Simulation summary

## CuZnGaO<sub>2</sub>(SO<sub>4</sub>) (Cc)
HSE06 results
calculated minimum vertical gap between the valence and conduction bands: 3.02 eV
calculated band gap with SOC: 3.01 eV
crystal density: 2.70 g/cm3
ΔE vs. competing phases: 86 meV atom⁻¹

## bismuth chromite (BiCrO<sub>3</sub>) (R3c)
HSE06 results
calculated minimum vertical gap between the valence and conduction bands: 3.74 eV

## KBiO3 (Pn-3)
HSE06 results
calculated minimum vertical gap between the valence and conduction bands: 2.18 eV
calculated band gap with SOC: 2.15 eV
measured: KBiO3 (phase not stated): band gap 2.04 eV

## K<sub>3</sub>HgInTeS<sub>3</sub> (P2<sub>1</sub>/c)
HSE06 results
calculated minimum vertical gap between the valence and conduction bands: 2.33 eV
calculated band gap with SOC: 2.25 eV